Computed values

rhombohedral RbLuTe2 [R-3m] by G₀W₀@r2SCAN (with r2SCAN's spin-orbit coupling added) => calculated direct bandgap Eg,dir (G0W0 with SOC) 3.28 eV, calculated G₀W₀+SOC gap difference Eg(direct) − Eg(fundamental) 0.86 eV